First-principles data

Compound & Symmetry & Method & Density of states within about 0.2 eV of the Fermi level [states/eV per atom] \\
\hline
Ga5N3Sb2 & R3m & HISS & 0.156 \\